Simulation summary

Q: What does transition-state theory on optB88-vdW//r²SCAN+rVV10 give for the reaction Ru(chd)(CO)3 → Ru(chd)(CO)2* + CO* (Ru(chd)(CO)3 = tricarbonyl(1,3-cyclohexadiene)ruthenium) at a full inhibitor layer of aniline (bound by aniline → C6H6N* + ½ H2; 4.5 per nm²) on bare TiN(100) (1.78 nm² cell, gas at 10 Pa) (remark: not checked against measurements; from a constrained structure, not a true saddle; with estimated vibrations)?
A: The Arrhenius activation energy for reaction from the adsorbed state (250 °C) is 4.52 eV, the base-10 logarithm of the unimolecular rate constant from the adsorbed state in s⁻¹ at 250 °C is -32.2 and the base-10 logarithm of the reactive sticking coefficient, 250 °C is -45.3.

Task: estimate the r²SCAN+rVV10 result for the reaction [C6H15O3Si]* + HfCp2Me2 → Me* + [C6H15O3Si]Hf(C5H5)2Me* (HfCp2Me2 = bis(cyclopentadienyl)dimethylhafnium) at a full inhibitor layer of trimethoxy(propyl)silane (bound by Si(nPr)(OMe)3 → SiC6H15O3* + ½ H2; 1.9 per nm²), less one molecule per cell, on pristine Ru(0001) (1.57 nm² cell) (remark: not checked against measurements; from a constrained structure, not a true saddle).
Answer: transition-state energy relative to the separated reactants 0.14 eV and Ea from the adsorbed state 1.75 eV

Task: estimate the r²SCAN+rVV10 result for the reaction Mo(PhEt)2 → Mo(PhEt)* + PhEt (Mo(PhEt)2 = bis(ethylbenzene)molybdenum) on amorphous Al2O3 with 7.2 F per nm² (2.22 nm² cell) (remark: a structure isn't fully relaxed; one patch of a glass that a learned potential made; the slab has a lower form).
Answer: length of the new Mo-F bond in the product 2.19 Å

Task: estimate the r²SCAN+rVV10 result for the reaction MoCl5 → MoCl4* + Cl* on amino-functionalized HfO2(001) (monoclinic phase, μ-NH2 coverage 3.8/nm², μ-OH coverage 3.8/nm²) (1.06 nm² cell) (remark: this method missed its lab check on barriers; a higher saddle may lie on the way; an unconfirmed saddle; the adsorbed molecule has a nearly broken bond; the saddle may be that of another motion; the slab has a lower form).
Answer: Ea from the adsorbed state 0.06 eV

Q: What does transition-state theory on HSE06-D3(BJ)//r²SCAN+rVV10 give for the reaction N-H* + MoOCl4 → N-MoCl4(OH)* on α-cristobalite SiO2(101) slab terminated with NH2 at 4.9 groups/nm² (1.63 nm² cell, gas at 10 Pa) (remark: r2SCAN+rVV10 missed its lab check on sticking probabilities; includes a surface proton's move; other bonds change too; the product can fall back, so it assumes a further step that takes 1 s; the saddle may be that of another motion; the slab has a lower form; the surface is metastable, as it has a lower form; with estimated vibrations)?
A: The log10(net TOF / s⁻¹) at 150 °C, without competing reactions is -17.4, the log10(net TOF / s⁻¹) at 250 °C, without competing reactions is -15.7, the log10(net TOF / s⁻¹) at 350 °C, without competing reactions is -15.5 and the log10(net TOF / s⁻¹) at 450 °C, without competing reactions is -15.4.

Q: What does r²SCAN+rVV10 give for the reaction MoO2(acac)* + H2 → MoHO2* + Hacac on a-Ta2O5/O-MoO2(acac)* with 4.7 OH nm⁻², formed via O-H* + MoO2(acac)2 → O-MoO2(acac)* + Hacac (1.27 nm² cell) (remark: one patch of a glass that a learned potential made; the precursor's own reaction is doubtful; the reference surface relaxed to a lower form; the slab has a lower form)?
A: The Bader atomic charge of the Mo atom taking part in the reaction, at the transition state is 2.69 e.

Q: What does transition-state theory on optB88-vdW//r²SCAN+rVV10 give for HfI4 adsorbed on a full inhibitor layer of butylphosphonic acid (bound by BuPO3H2 → PC4H10O3* + ½ H2; 5.4 per nm²) on pristine Cu(111) (1.48 nm² cell, gas at 10 Pa) (remark: not checked against measurements; with estimated vibrations)?
A: The log10 of the equilibrium fractional coverage of the molecular (non-dissociated) precursor state at 250 °C, ignoring its reactions is -10.0.

Q: What does transition-state theory on r²SCAN+rVV10 give for tetrakis(dimethylamido)hafnium adsorbed on a full inhibitor layer of benzoic acid (bound by PhCOOH + NH2* → C7H5O2* + NH3; 4.3 per nm²) on amorphous Si3N4 with 4.3 NH2 and 4.3 NH per nm² (1.16 nm² cell, gas at 10 Pa) (remark: not checked against measurements; one patch of a glass that a learned potential made; the slab has a lower form; with estimated vibrations)?
A: The log10 of the equilibrium fractional coverage of the molecular (non-dissociated) precursor state at 250 °C, ignoring its reactions is -8.8.

Q: What does r²SCAN+rVV10 give for the reaction [C4H9S]* + Ru(EtCp)2 → EtCp* + [C4H9S]Ru(EtCp) (Ru(EtCp)2 = bis(ethylcyclopentadienyl)ruthenium) at a full inhibitor layer of butanethiol (bound by BuSH + OH* → C4H9S* + H2O; 5.5 per nm²) on wurtzite-phase ZnO(0001) hydroxylated to a coverage of 5.6 bridge-bonded OH per nm² (1.44 nm² cell) (remark: not checked against measurements; from a constrained structure, not a true saddle; the polar slab has an unscreened field)?
A: The transition-state energy relative to the separated reactants is 8.06 eV and the Ea from the adsorbed state is 8.55 eV.

Q: What does transition-state theory on r²SCAN+rVV10 give for the reaction C4H9S* → C4H9* + S* at a full inhibitor layer of butanethiol (bound by BuSH → C4H9S* + H*; 3.6 per nm²) on pristine Si–Co–Si trilayer-terminated CoSi2(111) (1.10 nm² cell) (remark: this method missed its lab check on layers' densities and losses; the loss may only thin the layer; the products may lie far above their lowest places; with estimated vibrations)?
A: The log10(net TOF / s⁻¹) at 150 °C, without competing reactions is -5.0, the log10(net TOF / s⁻¹) at 250 °C, without competing reactions is -1.4, the log10(net TOF / s⁻¹) at 350 °C, without competing reactions is 1.0 and the log10(net TOF / s⁻¹) at 450 °C, without competing reactions is 2.7.

Q: What does HSE06-D3(BJ)//r²SCAN+rVV10 give for the reaction Ru(EtCp)* + H2 → RuH(EtCp)* + H* (with that H on an atom that held the fragment) on amorphous MoO3 with 4.1 OH per nm² (a model of molybdenum's native oxide), carrying the product of O-H* + Ru(EtCp)(NC4H4) → O-Ru(EtCp)* + pyrrole (1.46 nm² cell) (remark: not checked against measurements; one patch of a glass that a learned potential made; the precursor's own reaction is doubtful)?
A: The reaction energy to the adsorbed products, relative to the separated reactants is -0.73 eV.

Q: What does transition-state theory on rev-vdW-DF2//r²SCAN+rVV10 give for the reaction [C4H9S]* + SiH3(NSi2H6) → NSi2H6* + [C4H9S]SiH3 at a full inhibitor layer of butanethiol (bound by BuSH → C4H9S* + ½ H2; 6.1 per nm²), less one molecule per cell, on pristine W(110) (1.48 nm² cell, gas at 10 Pa) (remark: not checked against measurements; from a constrained structure, not a true saddle; its electronic state is in doubt; other bonds change too; the reference layer relaxed to a lower form; the top may be a constrained point on the way into the layer; with estimated vibrations)?
A: The log10(net TOF / s⁻¹) at 150 °C, without competing reactions is -12.2, the log10(net TOF / s⁻¹) at 250 °C, without competing reactions is -9.9 and the log10(net TOF / s⁻¹) at 350 °C, without competing reactions is -8.2.

Task: estimate the r²SCAN+rVV10 result for the reaction MoCl5 → MoCl4* + Cl* at a full inhibitor layer of (dimethylamino)trimethylsilane (bound by SiMe3(NMe2) → SiC5H14N* + ½ H2; 1.9 per nm²), less one molecule per cell, on uncovered cubic TaN(100) in a distorted form (1.54 nm² cell) (remark: its electronic state is in doubt; the ideal slab's distortion is peculiar to this cell).
Answer: interatomic distance between the reacting molybdenum and chlorine atoms at the transition state 2.98 Å, interatomic distance between the reacting molybdenum and nitrogen atoms at the transition state 2.21 Å and interatomic distance between the reacting chlorine and tantalum atoms at the transition state 2.63 Å

Q: What does transition-state theory on rev-vdW-DF2//r²SCAN+rVV10 give for the reaction HfCl4 → HfCl3* + Cl* (opening one of the surface's Si-Si bonds) on Si0.5Ge0.5(100) with OH on each dimer's Si and H on its Ge, on alternate sides of the row (1.22 nm² cell, gas at 10 Pa) (remark: this method missed its lab check on sticking probabilities; a lower path may exist; one random arrangement of the alloy; the product can fall back, so it assumes a further step that takes 1 s; with estimated vibrations)?
A: The log10(net TOF / s⁻¹) at 150 °C, without competing reactions is -29.1, the log10(net TOF / s⁻¹) at 250 °C, without competing reactions is -26.1, the log10(net TOF / s⁻¹) at 350 °C, without competing reactions is -24.1 and the log10(net TOF / s⁻¹) at 450 °C, without competing reactions is -22.6.

Q: What does r²SCAN+rVV10 give for the reaction N-H* + HfCl4 → N-HfCl3* + HCl at a full inhibitor layer of butanethiol (bound by BuSH + NH2* → C4H9S* + NH3; 3.4 per nm²), less one molecule per cell, on Si(100)-(2×1) surface with one NH2 and one H per dimer and all NH2 groups aligned on one side of the row (1.18 nm² cell) (remark: not checked against measurements; from a constrained structure, not a true saddle)?
A: The transition-state energy relative to the separated reactants is 0.13 eV, the Ea from the adsorbed state is 1.60 eV and the TS energy on the inhibited surface relative to that on the uninhibited surface, each at its best site is 0.48 eV.